Calculated properties

stannite CZGeS was studied in hybrid DFT (HSE06), where its magnetic moment per atom equals 0.00 μB per atom.